Computed values

formula; space group; functional; remark; surface energy [J/m2]
(213)-oriented tetragonal InO surface; I4/mmm; DFT-r2SCAN; -; 0.88
(31-1)-oriented monoclinic TeSe4 surface; Cc; r2SCAN+rVV10; may be polar; 0.22